DFT results

formula	space group	method	result
trigonal CsHgAl2I8	P-3	r2SCAN+rVV10	E_hull 64 meV/atom; E_coh per atom 2.55 eV/atom; density 4.62 g cm⁻³; ΔH_f (incl. SOC) -0.812 eV/atom
rhombohedral Ba2MnNbS6	R-3m	DFT (r2SCAN)	average atomic basin volume of barium from Bader analysis 26.4 Å^3; average atomic basin volume of manganese from Bader analysis 9.6 Å^3; average atomic basin volume of niobium from Bader analysis 11.6 Å^3; average atomic basin volume of sulfur from Bader analysis 26.3 Å^3